Simulation summary

Calculations on the (11-20) surface of MoP (space group P-6m2) (11.4 Å film) with RPBE (remark: doubtful: it includes the strain energy of another functional's geometry) yield a surface formation energy of 2.17 J/m2. With GGA-PBE, we obtain for the (110) surface of rock-salt BaS (space group Fm-3m) (13.3 Å film) (remark: doubtful: it includes the strain energy of another functional's geometry) a surface formation energy of 0.67 J/m2. Calculations on a (001)-oriented surface of maslovite (PtBiTe) (6.8 Å film) with MACE-MPA-0 (machine-learned potential) yield a surface formation energy of 0.35 J/m2. With SevenNet-l3i5 (machine-learned potential), we obtain for the (100) surface of TiVO4 (space group Cmmm) (9.6 Å film) a surface formation energy of 0.69 J/m2.